Calculated properties

Calculations on AlBN2 (P-4m2) (biaxially strained by +3% in the (110) plane) with HSE06@PBE yield a computed energy band gap of 3.66 eV.
With PBEsol0, we obtain for Ga4TeSe3 (Cm) (+1.6% axial strain in the [010] direction) a computed energy band gap of 1.96 eV.
With HSE, we obtain for CaCu3O4 (Cmmm) (-1% axial strain in the [010] direction) (remark: doubtful) a computed energy band gap of 2.62 eV.
Calculations on ZrFeOs2B2 (Cmmm) (parallel spins) with HSE yield a computed energy band gap of 0.00 eV.
With HSE, we obtain for Mg7MnO8 (P4/mmm) a computed energy band gap of 2.32 eV.
With DD-r²SCANH, we obtain for BeHgZn3S5 (Imm2) a computed energy band gap of 2.85 eV.
With r²SCAN-L, we obtain for Ti3Ga (I4/mmm) (+1% biaxial strain in the (001) plane) a computed energy band gap of 0.00 eV.
Calculations on YGe3 (Cmcm) (biaxially strained by +1% in the (100) plane) with HSE yield a computed energy band gap of 0.00 eV.
With GGA-PBEsol, we obtain for Mg2Mn2S3Se (C2/m) a computed energy band gap of 0.77 eV.
With OFR2, we obtain for MoC (P-6m2) (on the lattice of VC) a computed energy band gap of 0.00 eV. When unstrained MoC (phase not stated) is measured, the band gap is 0 eV (a metal, no gap).
With GW (G0W0 from r²SCAN), we obtain for Ga2AlPS3 (Cm) a computed energy band gap of 2.67 eV.
With HSE, we obtain for NiPt (P2/m) a computed energy band gap of 0.00 eV. When Pt0.5Ni0.5 (alloy, disordered fcc, Fm-3m) is measured, the band gap is 0 eV (a metal, no gap).
With HSE06+D3(BJ), we obtain for Sb2Se5 (C2/m) (lattice parameters set to As2Se5 values) a computed energy band gap of 0.00 eV.
With r²SCAN, we obtain for Fe2Co4AlGe (P4/nmm) a computed energy band gap of 0.00 eV.
With LDA, we obtain for Nb3MoN3 (Immm) a computed energy band gap of 0.00 eV.
With HSE, we obtain for CoPtGeSi3 (R3m) a computed energy band gap of 0.00 eV.